Calculated properties

pristine Mo(110), surface Mo atom (bonded to H and 10 Mo, and to Si of the adsorbate; level with the adsorbate-free surface's top heavy atom) beside reacted Si(nPr)(OMe)3 (split into C5H13O2Si (on Mo) and CH3O (on Mo)), coverage 0.65 per nm²
functional: r2SCAN on r2SCAN+rVV10 geometries
remark: other products may be lower
Q$_{Bader}$ of Mo (ground state): 0.08 e
Bader charge of Mo with the core hole (hole charge included): -0.36 e